First-principles data

BiLaO6RuSc (No. 146)
functional: r2SCAN+rVV10
remark: doubtful: it includes the strain energy of another functional's geometry
E_f: -2.5 eV per atom

SrHfO3 (Pnma), +3.6% biaxial strain in the (001) plane, other dimensions held
functional: PBEsol
remark: doubtful
elastic strain energy: 37.38 meV per atom

arsenic telluride (As2Te3) (No. 12)
functional: r2SCAN+rVV10
remark: doubtful
directionally averaged hole effective mass (harmonic mean): 0.176 m_0
lab value: hole mass = 0.5 m_e

Ge3Mn2Sc3 (No. 63)
functional: PBE
E_f: -0.6 eV per atom

MnRu3Pt2Pd2 (Pmmm), on the lattice of MnFe3Pt2Pd2
functional: PBEsol
avg. NN distance rNN: 2.586 angstrom
average of the 12 shortest interatomic distances from the Ru site: 2.657 angstrom

MgO2Zn (No. 31), uniaxial strain ε = -0.8% along [001]
functional: PBE
elastic strain energy: 0.284 meV per atom
uniaxial tensile stress (negative in compression): -0.925 GPa

Ag3O3Sb (No. 217)
functional: SevenNet-l3i5 (machine-learned potential)
Hill shear modulus: 8.52 GPa
modulus of elasticity (Hill average): 24.34 GPa
C11: 65.55 GPa
C12: 52.74 GPa
C44: 10.31 GPa
Poisson's ratio from the Hill-averaged bulk and shear moduli: 0.429

Al2PSb (No. 115)
functional: PBE+D4
Hill shear modulus: 37.68 GPa
modulus of elasticity (Hill average): 95.33 GPa
C11: 127.1 GPa
C12: 26.69 GPa
C13: 49.89 GPa

InGa3Se3S (P3m1)
functional: HSE06@PBE
calculated lowest direct band-gap energy E_dir: 1.397 eV

AuGa3 (No. 38)
functional: PET-OMAD-S (machine-learned potential)
remark: doubtful: it relaxed to a cell whose proportions differ from the given one's by over 8%
V/N: 18 Å³ per atom

Nb3P4Ta (No. 5), uniaxial strain ε = -1% along [100]
functional: PET-OMat-S+D3(BJ) (machine-learned potential)
V/N: 15 Å³ per atom

BiGeSbTe4 (No. 3), biaxial ε∥ = -1.2%, (001) plane
functional: LDA
elastic strain energy: 1.514 meV per atom
average in-plane stress (σxx + σyy)/2 (tensile > 0): -0.644 GPa